crystal & space group & system & functional & result \\
\hline
WAlN2 & P-6m2, no. 187 & keeping the VWN2 lattice & rSCAN & calculated electronic band gap 0.00 eV \\
gallium arsenide (GaAs) & - & under biaxial strain of -0.8% in the (001) plane & GFN1-xTB (tight binding) & elastic strain energy 0.801 meV atom⁻¹; average in-plane stress (tensile positive) -0.683 GPa \\